{"formula": "Ga2In6As7Sb", "sg": "Cm", "case": "germanium-on-indium substitution (GeIn) (site 2 of 6), 1 out of 18", "xc": "MACE-MPA-0 (machine-learned potential)", "ΔE_sub [eV]": 0.96}
{"formula": "hexagonal yttrium disilicide", "case": "lithium-on-silicon substitution (LiSi), 1 out of 16", "xc": "r²SCAN+D3(BJ)", "ΔE_sub [eV]": -1.12}
{"formula": "lanthanum palladium phosphide LaPd4P2", "sg": "P4_2/mnm", "case": "tellurium-on-phosphorus substitution (TeP), 1 out of 8", "xc": "PET-OMAD-S (machine-learned potential)", "ΔE_sub [eV]": 0.76}
{"formula": "zinc-blende ZnS", "sg": "F-43m", "case": "tellurium-on-sulfur substitution (TeS), 1 out of 16", "xc": "DFT (PBEsol)", "ΔE_sub [eV]": 1.27}